Calculated properties

Formula; Symmetry; Case; Functional; Remark; Result
the aqueous cleavage of the Ge-O bond of GeF3-OSiH3 (a cluster model of SiGe's oxide) by HF with H3O⁺; -; 3 further explicit waters, etchant at 1 mol/L, its parts already together, associative path; LC-ωPBE-D3(BJ)/SMD//B3LYP-D4; "this method missed its lab check; in ωB97M-V/SMD it lies below a neighboring minimum, so is no barrier from that side"; Gibbs free energy change at 25 °C from the isolated reactants to the third transition state (transfer of hydrogen) -18.9 kJ mol⁻¹
the reaction SiH2Cl* → SiH2* + Cl* on Ru/Si-terminated CsCl-type RuSi(110); -; -; optB88-vdW//rev-vdW-DF2; the same calculation in rev-vdW-DF2 missed its lab check; activation energy (Ea) relative to the adsorbed reactant state 0.84 eV
polar dissociation of an isolated W(CO)2(PH3) molecule to W(CO)(PH3)⁻ and CO⁺ by electron impact; -; -; r2SCAN-D4//ωB97X-D3(BJ); not checked against measurements; thermodynamic threshold energy at 0 K 15.62 eV
second intermediate in the aqueous cleavage of the Si-N bond of Si(NH2)2F-NHSiH3 (a cluster model of silicon nitride) by HF with acetic acid; -; "3 further explicit waters, etchant at 1 mol/L, its parts already together, associative path; at this point: adduct"; ωB97M-V/SMD//B3LYP-D4; -; "Wiberg bond index (WBI) for the Si-N bond to the departing group 0.82; net atomic charge of the silicon centre from intrinsic atomic orbitals 1.90 e; charge of the departing N atom in the intrinsic atomic orbital basis -1.18 e"
(101) surface of α-cristobalite SiO2 with 4.9 Q³ silanols per nm²; -; "reaction O-SiH2I* + NH2 → O-SiHI* + NH3 (hydrogen abstraction by a radical; following O-H* + SiH2I2 → O-SiH2I* + HI; the grafted Si is bonded to one O of the surface), simulation cell of area 1.63 nm²"; HSE06-D3(BJ)//r2SCAN+rVV10; -; "calculated thin-slab Eg including surface states prior to reaction 6.28 eV; ε_HOMO of the starting slab relative to the vacuum level -7.59 eV; slab LUMO energy relative to vacuum before the reaction step -1.31 eV; calculated E_LUMO − E_HOMO of the thin slab in the TS configuration (surface states counted) 3.30 eV; calculated gap between the highest occupied and lowest unoccupied levels of the reacted thin slab (surface states included, any gaseous product removed) 2.74 eV; top of the slab's occupied states referenced to vacuum after the step once any gaseous product has left -6.09 eV"
Si(111) with one H on each top Si atom; -; etch step (*Si)GeI3 + HCl(g) → *SiH + GeI3Cl(g) (HCl breaking the last Ge-Si back bond), cell area 1.15 nm²; HSE06-D3(BJ)//r2SCAN+rVV10 with a ωB97M-V cluster correction; not checked against measurements; "ΔE_ads before reaction (negative if bound) -0.24 eV; net reaction energy including product desorption, relative to the separated reactants 0.38 eV; energy of the adsorbed products relative to the separated reactants, before desorption 0.00 eV; desorption energy of the volatile product 0.39 eV"
NH3 on the clean Ta-terminated (0001) surface of θ-TaN; -; intact molecule, surface coverage 1.12 nm^-2; r2SCAN+rVV10; the surface is metastable, as it has a lower form; "shortest N_ads–Ta_surf bond distance 2.28 Å; largest-magnitude change in N-H bond length on adsorption (signed) 0.004 Å"
hcp Ru (10-12)[1-210] symmetric tilt grain boundary containing Pd; -; 1 solute atom per 0.69 nm²; GGA-PBEsol; the same calculation in r2SCAN missed its lab check; segregation energy at the most stable site, relative to a substitutional site in bulk Ru (negative = favorable segregation) -0.30 eV
zinc blende gallium arsenide; F-43m; titanium interstitial, ground-state configuration in each charge state; DD-r2SCAN; -; "charge-state transition level (2+/1+) referenced to the VBM 0.49 eV; d(ET − EV)/dp, +2/+1 level -18 meV/GPa; shift per unit pressure of the (+2/+1) trap depth measured from the conduction band edge, EC − ET 132 meV/GPa"
an isolated pair of neutral Sc and Bi atoms; -; lowest electronic state found, classical scattering by the repulsive part of the potential, by centre-of-mass energy; scalar-relativistic r2SCAN; not checked against measurements; "momentum-transfer cross section at 100 eV 5.14 Å²; momentum-transfer cross section at 300 eV 3.11 Å²; momentum-transfer cross section at 1000 eV 1.65 Å²; momentum-transfer cross section at 3000 eV 0.863 Å²"
amorphous InGaZnO4; -; "O atom (bonded to 4 Zn; 2.43 Å from the defect) at an O vacancy (charge 0; the missing O was bonded to 1 In, 1 Ga and 2 Zn; nearest metals Zn at 1.5 Å, Ga at 2.0 Å, Zn at 2.3 Å, In at 2.9 Å and Ga at 3.3 Å)"; r²SCAN; "such values missed their lab check; a learned potential made the glass"; "¹⁷O quadrupole coupling C_Q (eQV_zz/h) -1.61 MHz; quadrupolar asymmetry parameter ηQ 0.66"
Ir(CH2CHCH2)(CO)2/IrSi(011), Si-terminated, axes b < a < c; -; -; RPBE//rev-vdW-DF2; the same calculation in rev-vdW-DF2 missed its lab check; formation energy w.r.t. Ir(s) + CH4(g) + H2O(g) + H2(g) 6.54 eV